First-principles data

At the RPBE//rev-vdW-DF2 level, SiHCl₃ adsorbed on the Rh(100) surface (remark: the same calculation in rev-vdW-DF2 missed its lab check; some starts fell apart, so it may be short-lived) shows an adsorption energy (negative if bound) of 0.59 eV and a formation energy (against HCl(g), SiH4(g) and H2(g)) of -1.55 eV.
According to RPBE//rev-vdW-DF2, SiH₂I₂ on Co/Si-terminated CoSi(100) with preadsorbed acac (2.6 nm⁻²) (1.56 nm² cell, acac: acetylacetonate) (remark: the same calculation in rev-vdW-DF2 missed its lab check on clean surfaces; it may split as it lands) has an adsorption energy (negative if bound) of 0.19 eV.
At the r²SCAN+rVV10 level, Ti(OiPr)4 adsorbed on W(110), with half a layer of O in threefold hollows (2×1) (coverage 0.59 per nm², intact) (remark: not checked against measurements) shows an adsorption energy (negative if bound) of -2.49 eV.
At the ωB97M-V//r²SCAN+rVV10 level, HBr on GaN(10-10) with each top-layer Ga capped by one F and each top-layer N by one H (coverage 1.01 per nm², intact) (remark: not checked against measurements) shows an adsorption energy (negative if bound) of -0.48 eV.
At the r²SCAN+rVV10//rev-vdW-DF2 level, Cl adatom on Ni-terminated δ-Ni₂Si(100) (b < a < c setting) with 5.7 SiCl nm⁻² preadsorbed (1.05 nm² cell) (remark: the same calculation in rev-vdW-DF2 missed its lab check on clean surfaces; the layer rearranges into a higher form than its reference, and a lower one may exist) shows an adsorption energy (negative if bound) of -2.99 eV and a change in adsorption energy from the clean surface (positive if weaker) of 0.70 eV.
According to RPBE//rev-vdW-DF2, atomic Cl adsorbed on Al/Ir-terminated IrAl(110) precovered with 6.8 Al(CH3) per nm² (1.02 nm² cell) (remark: the same calculation in rev-vdW-DF2 missed its lab check on clean surfaces; the layer rearranges into a higher form than its reference, and a lower one may exist; an adsorbed state may be short-lived) has an adsorption energy (negative if bound) of -1.08 eV and a change in adsorption energy from the clean surface (positive if weaker) of 1.70 eV.
According to RPBE//rev-vdW-DF2, SiF₄ adsorbed on Si-terminated Mo₃Si(110) precovered with 14.8 F per nm² (1.35 nm² cell) (remark: the same calculation in rev-vdW-DF2 missed its lab check on clean surfaces; the surface itself rearranges; the layer rearranges into a lower form than its reference; may include a further rebuilding of the surface) has an adsorption energy (negative if bound) of 0.09 eV and a change in adsorption energy from the clean surface (positive if weaker) of -0.01 eV.
According to r²SCAN+rVV10//rev-vdW-DF2, O₂ adsorbed on Ru(10-15) precovered with 0.6 cymene per nm² (1.69 nm² cell, cymene: p-cymene) (remark: the same calculation in rev-vdW-DF2 missed its lab check on clean surfaces; an adsorbed state may be short-lived; it may split as it lands; the search may have missed a lower arrangement of the layer) has an adsorption energy (negative if bound) of -2.96 eV.
At the RPBE//rev-vdW-DF2 level, AlH3(N(CH3)3) adsorbed on Al/Ni-terminated NiAl(110) precovered with 2.4 dmap per nm² (1.64 nm² cell, dmap: 1-dimethylamino-2-propoxide) (remark: the same calculation in rev-vdW-DF2 missed its lab check on clean surfaces; the layer has a lower arrangement that the search missed) shows an adsorption energy (negative if bound) of -0.99 eV.
According to r²SCAN+rVV10//rev-vdW-DF2, the C(CH₂CH₃)CH₂CH₂CH₂CH ring adsorbed on Ir(100) (remark: the same calculation in rev-vdW-DF2 missed its lab check) has an adsorption energy (negative if bound) of -2.16 eV and a formation energy (against CH4(g) and H2(g)) of 4.50 eV.
According to HSE06-D3//r²SCAN+rVV10, ZrCl₄ adsorbed at the bare (001) face of monoclinic WO₃ (coverage 0.92 per nm², intact) (remark: not checked against measurements) has an adsorption energy (negative if bound) of -1.32 eV.
According to RPBE//rev-vdW-DF2, SiI₄ adsorbed on CoSi₂(110) exposing both Co and Si atoms (remark: the same calculation in rev-vdW-DF2 missed its lab check) has an adsorption energy (negative if bound) of 0.11 eV and a formation energy (against HI(g), SiH4(g) and H2(g)) of -2.21 eV.
According to optB88-vdW//rev-vdW-DF2, NO adsorbed on Mo(110) precovered with 1.1 PhMe per nm² (1.75 nm² cell) (remark: the same calculation in rev-vdW-DF2 missed its lab check on clean surfaces) has an adsorption energy (negative if bound) of -3.85 eV.
At the rev-vdW-DF2 level, H₂ on Al/Co-terminated CoAl(110) with 3.3 preadsorbed I atoms/nm² (0.91 nm² cell) (remark: this method missed its lab check on clean surfaces; an adsorbed state may be short-lived; only a state on top of the layer, and a chemisorbed one may have been missed; it may split as it lands) shows an adsorption energy (negative if bound) of -0.06 eV.
At the RPBE//rev-vdW-DF2 level, SiH₂Cl₂ adsorbed on the Cl-precovered (8.0 nm⁻²), Si-terminated (112) surface of tetragonal WSi₂ (1.24 nm² cell) (remark: the same calculation in rev-vdW-DF2 missed its lab check on clean surfaces; the surface itself rearranges; the layer rearranges into a lower form than its reference; the layer has a lower arrangement that the search missed; may include a further rebuilding of the surface) shows an adsorption energy (negative if bound) of 0.22 eV and a change in adsorption energy from the clean surface (positive if weaker) of 0.04 eV.
At the r²SCAN+rVV10 level, Hf(NMe2)4 adsorbed on fluorinated anatase TiO2(001), with 4.7 terminal F per nm² (coverage 0.78 per nm², intact) (remark: not checked against measurements; the real surface's reconstruction is left out; at best metastable, as a reacted form is lower in r2SCAN+rVV10) shows an adsorption energy (negative if bound) of -3.09 eV.
At the HSE06-D3//r²SCAN+rVV10 level, SiHMe3 adsorbed on fluorinated rutile SnO2(110), with 4.7 terminal F and 4.7 bridging F per nm² (coverage 0.78 per nm², intact) (remark: not checked against measurements; depends on the slab's thickness; at best metastable, as a reacted form is lower in r2SCAN+rVV10) shows an adsorption energy (negative if bound) of -0.57 eV.
According to r²SCAN+rVV10//rev-vdW-DF2, Al(hfac)I2 adsorbed on Al/Cu-terminated θ-CuAl2(101) (hfac: hexafluoroacetylacetonate) (remark: the same calculation in rev-vdW-DF2 missed its lab check; some starts fell apart, so it may be short-lived) has an adsorption energy (negative if bound) of -2.07 eV and a formation energy (against Al(s), HI(g), H2O(g), CH4(g), HF(g) and H2(g)) of 4.61 eV.
According to optB88-vdW//rev-vdW-DF2, CH₃C(CH₃)NCHCH₂ adsorbed on the Al-terminated Ni₂Al₃(10-11) surface (remark: the same calculation in rev-vdW-DF2 missed its lab check) has an adsorption energy (negative if bound) of -2.97 eV and a formation energy (against CH4(g), NH3(g) and H2(g)) of 2.82 eV.
At the RPBE//rev-vdW-DF2 level, HN(CH₃)₂ adsorbed on the Pt(111) surface (remark: the same calculation in rev-vdW-DF2 missed its lab check) shows an adsorption energy (negative if bound) of -0.48 eV and a formation energy (against CH4(g), NH3(g) and H2(g)) of 1.71 eV.
According to RPBE-D3//r²SCAN+rVV10, NH adsorbed at the bare (-111) face of monoclinic HfO₂ (coverage 0.76 per nm², intact) (remark: not checked against measurements) has an adsorption energy (negative if bound) of -2.17 eV.
At the RPBE-D3//r²SCAN+rVV10 level, CHF₃ on OH/H-terminated Ge(100)-(2×1), one of each per dimer, with the OH groups all on one side of the dimer row (coverage 0.78 per nm², intact) (remark: not checked against measurements) shows an adsorption energy (negative if bound) of -0.26 eV.
At the optB88-vdW//rev-vdW-DF2 level, AlH(CH₃)₂ on Al/Rh-terminated RhAl(110) in the presence of preadsorbed rhodium (15.8 × 10¹⁴ atoms/cm²) (1.01 nm² cell) (remark: the same calculation in rev-vdW-DF2 missed its lab check on clean surfaces; a bond is so stretched that an adsorbate may be little more than its pieces; a pose with a barely broken bond is lower; an adsorbed state may be short-lived; it may split as it lands) shows an adsorption energy (negative if bound) of -3.12 eV and a change in adsorption energy from the clean surface (positive if weaker) of -0.76 eV.